DFT results

compound	system	method	remark	0/-2 CTL referenced to the VBM of amorphous InGa3Zn2O8 [eV]
Hf-site Zn near the a-HfO2/a-InGa3Zn2O8 interface	1.0 Å from interface 1 in a-HfO2, coordinated by 5 O	DFT-r2SCAN	one site in one model; the glass itself may hold the carrier; involves a charge at which the stack's own anions bond to each other; not converged with the cell's size; the same calculation in HSE06 missed its lab check	1.05